| compound | symmetry | system | method | remark | result |
|---|---|---|---|---|---|
| (101) face of α-cristobalite (SiO$_2$) bearing 4.9 single silanols (≡Si–OH) per square nanometre | - | reaction O-Ta(NMe2)4* + NH2 → O-Ta(NMe2)3(NMeCH2)* + NH3 (hydrogen abstraction by a radical; following O-H* + Ta(NMe2)5 → O-Ta(NMe2)4* + HNMe2; the grafted Ta is bonded to one O of the surface), slab area 1.63 nm² per cell | RPBE//r²SCAN+rVV10 | not checked against measurements | reaction energy from separated reactants to separated products -1.05 eV; reaction energy from isolated reactants to adsorbed products (before desorption) -1.00 eV; energy of desorption of the volatile reaction product -0.05 eV |
| reaction Rh(acac)(cod)* → Rh(cod)* + acac* on Rh(211) precovered with 11.2 H per nm² | - | 1.78 nm² cell, acac: acetylacetonate, cod: 1,5-cyclooctadiene | harmonic transition-state theory on r²SCAN+rVV10//rev-vdW-DF2 | the same calculation in rev-vdW-DF2 missed its lab check on clean surfaces' barriers; any barrier to entering the layer is left out; only an estimate, as no saddle converged; the slab's lower magnetic state isn't used; may be too fast, as any rise to the separated fragments isn't counted | common logarithm of the reaction probability per surface collision from the gas phase at 300 °C, layer blocking not included 0.0 |
| hydroxylated m-HfO$_2$($\bar{1}$11) with terminal and bridging OH coverages of 2.3 and 2.3 nm⁻² | - | surface Hf atom (bonded to 6 O, and to Br of the adsorbate; 1.5 Å below the adsorbate-free surface's top heavy atom; one of 2 alike) beside intact adsorbed SiBr4, θ = 0.76 nm⁻² | r²SCAN ΔSCF on r²SCAN+rVV10 geometries | its lab check passed, but had no case like this; partly dissociated, with a bond stretched by over 18%; its calibration, in a metal, may not carry over; at best metastable, as a reacted form is lower; less sure for a transition metal in a compound | Hf 4f7/2 binding energy (referenced to the vacuum level of the adsorbate-free surface, calibrated to one measured line) 21.62 eV |
| a-In–Ga–Zn–O with cation ratio In:Ga:Zn = 2:1:2 | - | O atom (bonded to 1 In, 1 Ga and 2 Zn; to 1 Ga and 2 Zn without the defect; 2.96 Å from the defect) at an O vacancy holding two H (charge +2; as one H on metal and a hydroxyl; the missing O was bonded to 1 In, 1 Ga and 1 Zn; nearest metals Ga at 1.7 Å, In at 2.3 Å, Zn at 2.4 Å, In at 3.3 Å and Zn at 3.4 Å) | r²SCAN | such values missed their lab check; a learned potential made the glass | ¹⁷O C_Q -2.25 MHz; η$_Q$ 0.76 |
| amorphous In-Zn oxide (In:Zn = 1:1) | - | In atom (bonded to 5 O; to 6 O without the defect; 3.99 Å from the defect) at an O vacancy holding two H (charge +2; as one H on metal and a hydroxyl; the missing O was bonded to 3 In; nearest metals In at 1.9 Å, In at 2.3 Å, In at 2.7 Å, Zn at 3.3 Å and Zn at 3.4 Å) | r²SCAN | not checked against measurements; a learned potential made the glass; includes a lasting rearrangement of the glass; without the cell's charged background, about 0.2 eV higher per unit of positive charge; with the core hole its sign may differ | ΔE$_B$(In 1s, initial state) with respect to the pristine-film In average 0.17 eV; ΔE$_B$(In 1s, initial state) with respect to the same site in the defect-free cell 0.70 eV |
| In$_2$O$_3$ (amorphous) | - | reaction In-O + HBr → In-Br + H-O of one molecule with one In-O bond, lowest among the bonds of this kind examined | r²SCAN+rVV10 | this method missed its lab check on reaction energies; a learned potential made the glass; the search is unsure in glasses with a metal; the attacked bond doesn't fully break | energy change on reaction, starting from the free gas and the gas-free glass (negative when favoured) -0.39 eV |
| Ti(0001) with 3.4×10¹⁴ cm⁻² Br adsorbed on the terrace | - | etch step *TiBr3 + *Br → TiBr4(g) (the Ti is an adatom, and takes Br from the terrace), 1.19 nm^2 surface supercell | r²SCAN+rVV10 | not checked against measurements; r2SCAN+rVV10's magnetism here may be an artefact; the initial surface has a lower form | ΔE$_{rxn}$ (to separated products) 5.77 eV; ΔE to the adsorbed final state, prior to desorption -0.06 eV |
| As on Ga's site with added H near the interface of Al2O3 on As-terminated In0.5Ga0.5As(001) | - | 2.3 Å into the In0.5Ga0.5As from interface 1, the upper As-terminated (001) face of In0.5Ga0.5As against Al2O3 | HSE | one site in one model; this method missed its lab check | isotropic As-75 hyperfine coupling constant of the atom with the largest spin density, charge state 0 699.6 MHz |
| cubic Co (cobalt metal) | Fm$\bar{3}$m | migration of the sulfur interstitial, ferromagnetic, 1 bar S$_2$, assuming a dilute solution and no compound formation | PBEsol + harmonic transition-state theory on rescaled RPBE geometries and vibrations | not checked against measurements | base-10 logarithm of the permeability in atoms per meter per second at 100 °C -10.6; base-10 logarithm of the permeability in atoms per meter per second at 400 °C 2.2; base-10 logarithm of the permeability in atoms per meter per second at 800 °C 8.2 |
| Br-covered Ag(111) at a coverage of 13.9 Br atoms/nm², starting from the clean surface | - | 0.86 nm^2 surface supercell | r²SCAN+rVV10 | a rebuilt layer, which a real surface needn't reach; this method missed its lab check on level shifts | φ 5.71 eV; work function change relative to the unmodified surface 1.21 eV |
| monoclinic zirconium(IV) oxide | - | C$_{\mathrm{O}}$ center, oxygen site having 3 zirconium neighbours, mean distance 2.09 Å, excess of spin-up over spin-down worth 1 μB at charge +5 and 0 μB at charge +4, charge +4 relaxed to a metastable form | DD-r²SCAN | it has rearranged away from the named sites; one charge is never the lowest (negative U); such values missed their lab check | emission FWHM at 0 K for electron capture in charge state +5 0.55 eV |
| the gas-phase dissociation AsH(NEtMe)2⁺ → AsH(NEtMe)⁺ + NEtMe | - | - | ωB97M-V//ωB97X-D3(BJ) | not checked against measurements | energy of dissociation at 0 K 1.67 eV |